Simulation summary

When the etch step (*O)3SiF + Cl2(g) → (*O)2SiClF + *OCl (Cl2 breaking the Si-O back bond) on a-SiO₂ with 4.1 F/nm² (site with one Si atom initially bonded to one F (1.56 Å) and three O (1.61, 1.62, 1.63 Å), 1.45 nm² surface cell) is calculated with r²SCAN+rVV10 (remark: not checked against measurements; one patch of a glass that a learned potential made; one site of one small amorphous model; the surface is metastable, as it has a lower form), the adsorption energy before reaction (negative if bound) is -0.37 eV, the reaction energy (from the separated reactants to the product) is 0.28 eV and the reaction energy (from the separated reactants to the product, at the best site found) is 0.10 eV.